Computed values

formula; case; method; shortest B-Mo distance (adsorbate B, surface Mo) [angstrom]; shortest H-Mo distance (adsorbate H, surface Mo) [angstrom]; d_max(B-H) within the adsorbate [angstrom]
BH3 adsorbed on the Mo(321) surface precovered with 6.3 × 10^14 I atoms/cm²; supercell area of 1.11 nm²; rev-vdW-DF2; 2.33; 1.89; 1.36